Simulation summary

## gas-phase dissociative ionization e⁻ + NHMe → CH2=NH⁺ + H + 2 e⁻, parent molecule: methylaminyl radical
r2SCAN-D4//ωB97X-D3(BJ) results
remark: not checked against measurements
thermodynamic energy threshold E_thr at 0 K: 11.14 eV

## H⁻ formation via the gas-phase ion-pair process ReH + e → H⁻ + Re⁺ + e
ωB97M-V//ωB97X-D3(BJ) results
remark: not checked against measurements
thermodynamic energy threshold E_thr at 0 K: 9.30 eV

## gas-phase dissociative electron attachment e⁻ + IrMe(CO)2 → Ir(CO)2⁻ + CH3
r2SCAN-D4//ωB97X-D3(BJ) results
remark: not checked against measurements
thermodynamic energy threshold E_thr at 0 K: 0.12 eV

## gas-phase dissociative electron attachment e⁻ + MnMe(CO)4 → MnMe(CO)3⁻ + CO
PBE0-D3(BJ)//ωB97X-D3(BJ) results
remark: not checked against measurements; the double hybrid and the other functionals disagree
thermodynamic energy threshold E_thr at 0 K: -0.33 eV

## the gas-phase dissociative ionization e⁻ + c-C4H2F6 → C4HF6⁺ (SMILES FC1(F)[CH]C(F)(F)C1(F)F) (rearranged) + H + 2 e⁻, parent molecule: 1,1,2,2,3,3-hexafluorocyclobutane
PBE0-D3(BJ)//ωB97X-D3(BJ) results
thermodynamic energy threshold E_thr at 0 K: 12.67 eV

## gas-phase dissociative ionization e⁻ + HMe-amd → CH3NCCH3 + NHMe⁺ (rearranged) + 2 e⁻, parent molecule: N,N'-dimethylacetamidine
r2SCAN-D4//ωB97X-D3(BJ) results
thermodynamic energy threshold E_thr at 0 K: 9.83 eV

## gas-phase dissociative ionization e⁻ + Ta(OEt) → Ta⁺ + OEt + 2 e⁻
CCSD(T)//ωB97X-D3(BJ) results
remark: not checked against measurements; spin-contaminated; an atom's spin-orbit lowering may be too small; a structure keeps a stray imaginary mode
thermodynamic energy threshold E_thr at 0 K: 12.09 eV

## the gas-phase dissociative electron attachment e⁻ + BMeBr2 → BMeBr + Br⁻
r2SCAN-D4//ωB97X-D3(BJ) results
remark: not checked against measurements
thermodynamic energy threshold E_thr at 0 K: 0.96 eV

## the gas-phase ion-pair formation e⁻ + Ge(OH)(OiPr) → Ge(OH)⁻ + OiPr⁺ (rearranged) + e⁻
CCSD(T)//ωB97X-D3(BJ) results
remark: not checked against measurements
thermodynamic energy threshold E_thr at 0 K: 9.22 eV

## dissociative ionization of gaseous SeCl(NCO) by electron impact to give SeCl + NCO⁺ + 2 e⁻
r2SCAN-D4//ωB97X-D3(BJ) results
remark: not checked against measurements
thermodynamic energy threshold E_thr at 0 K: 14.14 eV

## gas-phase ion-pair dissociation e⁻ + AlCl3(AsH3) → AlCl2(AsH3)⁺ + Cl⁻ + e⁻
ωB97M-V//ωB97X-D3(BJ) results
remark: not checked against measurements
thermodynamic energy threshold E_thr at 0 K: 7.89 eV

## the gas-phase dissociative ionization e⁻ + GaH(NMe3) → GaH + NMe3⁺ + 2 e⁻
r2SCAN-D4//ωB97X-D3(BJ) results
remark: not checked against measurements
thermodynamic energy threshold E_thr at 0 K: 8.13 eV

## Br⁺ fragment ion production via e⁻ + GaBr3 → GaBr2 + Br⁺ + 2e⁻ in the gas phase
PBE0-D3(BJ)//ωB97X-D3(BJ) results
remark: not checked against measurements
thermodynamic energy threshold E_thr at 0 K: 15.19 eV

## gas-phase dissociative ionization e⁻ + NEt → CH3CHN⁺ (rearranged) + H + 2 e⁻, parent molecule: ethylnitrene
CCSD(T)//ωB97X-D3(BJ) results
remark: not checked against measurements
thermodynamic energy threshold E_thr at 0 K: 7.72 eV

## gas-phase dissociative ionization e⁻ + Si(iPr)3 → Si(iPr)2⁺ + iPr + 2 e⁻
B2GP-PLYP-D3(BJ)//ωB97X-D3(BJ) results
remark: not checked against measurements
thermodynamic energy threshold E_thr at 0 K: 9.60 eV

## ionizing electron collision that splits a free BiBr molecule to give Br + Bi⁺ + 2e
CCSD(T)//ωB97X-D3(BJ) results
remark: not checked against measurements; an atom's spin-orbit lowering may be too small
thermodynamic energy threshold E_thr at 0 K: 9.78 eV

## gas-phase ion-pair formation e⁻ + n-C5H12 → nPr⁺ (rearranged) + C2H5⁻ + e⁻, parent molecule: pentane
ωB97M-V//ωB97X-D3(BJ) results
remark: not checked against measurements
thermodynamic energy threshold E_thr at 0 K: 11.04 eV

## dissociative electron ionisation of an isolated TiH2F2 molecule into TiHF2⁺, atomic hydrogen and 2 outgoing electrons
r2SCAN-D4//ωB97X-D3(BJ) results
remark: not checked against measurements
thermodynamic energy threshold E_thr at 0 K: 11.25 eV

## the gas-phase dissociative ionization e⁻ + PN → P + N⁺ + 2 e⁻, parent molecule: phosphorus mononitride
r2SCAN-D4//ωB97X-D3(BJ) results
remark: not checked against measurements
thermodynamic energy threshold E_thr at 0 K: 20.69 eV

## dissociative electron attachment to gas-phase AgCl(C2H4) yielding Cl⁻ and Ag(C2H4)
PBE0-D3(BJ)//ωB97X-D3(BJ) results
remark: not checked against measurements
thermodynamic energy threshold E_thr at 0 K: 0.65 eV

## gas-phase dissociative ionization e⁻ + Pt(MeCp)Me2 → Pt(MeCp)Me + CH3⁺ + 2 e⁻
B2GP-PLYP-D3(BJ)//ωB97X-D3(BJ) results
remark: not checked against measurements; a ground state's spin is unsure
thermodynamic energy threshold E_thr at 0 K: 12.22 eV

## gas-phase dissociative electron attachment e⁻ + IrCp(CO)(PH3) → IrCp(CO)⁻ + PH3
r2SCAN-D4//ωB97X-D3(BJ) results
remark: not checked against measurements
thermodynamic energy threshold E_thr at 0 K: 0.84 eV

## gas-phase dissociative electron attachment e⁻ + TiCpH3 → TiCpH2⁻ + H
ωB97M-V//ωB97X-D3(BJ) results
remark: not checked against measurements; unsure, as CCSD(T) disagrees
thermodynamic energy threshold E_thr at 0 K: 1.30 eV

## gas-phase ion-pair dissociation e⁻ + ZnHCl → ZnCl⁺ + H⁻ + e⁻
B2GP-PLYP-D3(BJ)//ωB97X-D3(BJ) results
remark: not checked against measurements
thermodynamic energy threshold E_thr at 0 K: 11.70 eV